Calculations on V substituting for Ni in NiTa2O6 [P42/mnm] (1 in 4) with r2SCAN+rVV10 yield an energy of substitution of -2.47 eV. With LDA, we obtain for Mg substituting for Ir (site 1 of 2) in TaIr [Pmma] (1 in 12) (remark: doubtful: it includes the strain energy of another functional's geometry) an energy of substitution of 2.19 eV. Calculations on a Na substitutional on W in ε-Fe2N-type W$_2$C (sublattice concentration 1/18) with PET-MAD-S 1.6 (machine-learned potential) yield an energy of substitution of 2.15 eV. With r2SCAN+rVV10, we obtain for Se substituting for Te (site 2 of 2) in CaAl2Te4 [Cccm] (1 in 16) an energy of substitution of -0.71 eV. With PBEsol, we obtain for an As substitutional on Sb in monoclinic Mg$_2$BaSb$_2$ [C2/c] (sublattice concentration 1/16) an energy of substitution of -0.37 eV. With r²SCAN, we obtain for a Rb substitutional on K (8-fold site) in tetragonal NbK$_3$O$_8$ [I-42m] (sublattice concentration 1/12) an energy of substitution of 0.09 eV. Calculations on a Ge substitutional on As (site 4 of 4) in triclinic BiAs$_2$S$_4$ [P1] (sublattice concentration 1/8) with HSE06 (remark: doubtful: it includes the strain energy of another functional's geometry) yield an energy of substitution of 0.69 eV. Calculations on Ge substituting for Te (site 1 of 5) in Ga7Te10 [R32] (1 in 20) with AM05 (remark: doubtful: it includes the strain energy of another functional's geometry) yield an energy of substitution of 1.64 eV. Calculations on a Zn substitutional on Cu (5-fold site) in tetragonal Sn$_4$InCu$_3$Sr$_2$ [P-4m2] (sublattice concentration 1/12) with r²SCAN yield an energy of substitution of -0.04 eV. Calculations on a Te substitutional on S in hexagonal TiS [P-6m2] (sublattice concentration 1/27) with r2SCAN+SOC yield an energy of substitution of 3.06 eV. Calculations on a Pb substitutional on Sn in cubic Sn$_2$Ca$_6$O [Fm-3m] (sublattice concentration 1/8) with HSE06 yield an energy of substitution of 0.21 eV. With PBEsol, we obtain for an In substitutional on Pb in trigonal Pb$_2$Ti$_6$O [P-3m1] (sublattice concentration 1/6) an energy of substitution of -0.27 eV.